Simulation summary

HfZrO4 (R-3m) was studied in optB86b-vdW, where its average electron effective mass equals 0.89 m_e. Within DFT (LDA), 10H-SZn (+1.6% biaxial strain in the (0001) plane, other dimensions held) is found to have an average electron effective mass of 0.16 m_e. In the lab, unstrained SZn (phase not stated) shows an electron mass of 0.28 m_e (300 K). LaO$_{4}$Ta (P-4m2) was studied in LAK, where its average electron effective mass equals 0.91 m_e. Within GFN1-xTB (tight binding), C$_{7}$Si$_{6}$Sn (R3m) (+2% biaxial strain in the (11-20) plane, other dimensions held) (remark: doubtful) is found to have an average electron effective mass of 0.77 m_e. Within DFT (LDA), HgPbS$_{2}$ (P3m1) is found to have an average electron effective mass of 0.32 m_e. Within DFT (PBEsol), Al$_{3}$AsGaSb$_{3}$ (Cm) is found to have an average electron effective mass of 0.06 m_e. Within DFT (PBE), Al$_{5}$AsN$_{4}$ (I-4) is found to have an average electron effective mass of 0.34 m_e. A free-standing 2D crystal of Bi$_{2}$SeTe$_{2}$ was studied in PBE+D3(BJ), where its average electron effective mass equals 0.10 m_e. Within DFT (r2SCAN), AlN$_{3}$Sc$_{2}$ (Immm) is found to have an average electron effective mass of 0.34 m_e. BiLiO$_{12}$V$_{4}$ (P-1) (at 10 GPa) was studied in DFT (r2SCAN) (remark: doubtful), where its average electron effective mass equals 2.15 m_e. Within PBE+D3(BJ), Mo$_{4}$S$_{6}$SeTe (Pm) (at 4 GPa) (remark: doubtful: the gap is so narrow that the bands may be inverted) is found to have an average electron effective mass of 0.64 m_e. Within DFT (PBEsol), CsNbO$_{3}$ (Amm2) is found to have an average electron effective mass of 1.77 m_e. S$_{3}$Se$_{5}$Sn$_{4}$ (Cm) was studied in PBEsol+D3(BJ) (remark: doubtful), where its average electron effective mass equals 0.28 m_e. Within DFT (r2SCAN), O$_{6}$Pb$_{2}$SnTi (R3m) is found to have an average electron effective mass of 0.99 m_e. Al$_{2}$N$_{5}$Sc$_{2}$Y (R-3m) was studied in DFT (LDA) (remark: doubtful: the gap is so narrow that the bands may be inverted), where its average electron effective mass equals 0.28 m_e. α-PbF2 (Pnma) (+2.4% biaxial strain in the (001) plane) was studied in GLLB-SC, where its average electron effective mass equals 0.77 m_e.